DFT results

CaCu6Sn6 (Immm)
functional: r2SCAN
hyperbolic spectral bandwidth Δ(ħω): 0.00 eV
mean imaginary part of the interband dielectric function from 800 to 2500 nm: 63

LaAg₄In₈ (I4/mmm)
functional: r2SCAN
hyperbolic spectral bandwidth Δ(ħω): 0.00 eV
mean imaginary part of the interband dielectric function from 800 to 2500 nm: 66